Simulation summary

orthorhombic Bi2 Pb2 Se5 in Pnma, #62 by r2SCAN+rVV10 → heat of formation -0.51 eV per atom
Y3AsO6 in R-3 by r2SCAN → heat of formation -3.07 eV per atom
triclinic Al4 Cu8 In4 O1 S15 in P1, #1, non-spin-polarized by HSEsol → heat of formation -0.86 eV per atom
tetragonal As2 O5 in P41212, #92 by HSE06 → heat of formation -1.12 eV per atom [experiment: As2 O5 (P212121): formation enthalpy -924.9 kJ/mol]
tetragonal H1 In4 Sr9 in I4/m, #87 by r2SCAN+rVV10 → heat of formation -0.44 eV per atom
monoclinic In5 Mg7 in C2/m, #12 by r2SCAN → heat of formation -0.09 eV per atom
monoclinic CoSb2 by r2SCAN → heat of formation -0.09 eV per atom [experiment: formation enthalpy -54 kJ/mol, or -0.187 eV/atom (298 K)]
monoclinic Ge2 O7 Sr1 Zr1 in P21/c, #14 by r2SCAN → heat of formation -2.66 eV per atom